Computed values

r2SCAN run on Co₂Pd₆Ni(001) (Fmmm), 11.4-Å-thick slab finished: N(E) within ~0.2 eV of EF = 0.960 states/eV per atom, spin polarisation in the vicinity of the Fermi level = -66.16 %, largest on-site spin moment = 2.353 Bohr magnetons
PBEsol run on Mn₄FePtNi₄(110) (P4/m), 9.4-Å-thick slab finished: N(E) within ~0.2 eV of EF = 0.674 states/eV per atom, spin polarisation in the vicinity of the Fermi level = -38.39 %, largest on-site spin moment = 3.916 Bohr magnetons
PBEsol+SOC run on Sr₂Ir, (110)-cut slab, around 8 angstroms thick, outermost iridium swapped out for rhodium finished: N(E) within ~0.2 eV of EF = 0.868 states/eV per atom
rMS-RPBEl run on Ca5Mg (P4/mmm) finished: N(E) within ~0.2 eV of EF = 1.016 states/eV per atom
optB86b-vdW run on RuRh2Pd (R-3m) finished: N(E) within ~0.2 eV of EF = 1.046 states/eV per atom, mean Fermi velocity ⟨vF⟩ = 4.942 10⁵ m/s
r2SCAN run on Nb₅Al₃, (101)-cut slab, around 11 angstroms thick, outermost niobium swapped out for tantalum finished: N(E) within ~0.2 eV of EF = 0.825 states/eV per atom
MGGAC run on NiTeS (P3m1), ultrathin sheet, number of layers: 2 finished: N(E) within ~0.2 eV of EF = 0.368 states/eV per atom
LDA run on Pt₃Pd₂, (110)-cut slab, ~8 Å thick ({100} of the parent cubic lattice), outermost Pd replaced by Cu finished: N(E) within ~0.2 eV of EF = 1.584 states/eV per atom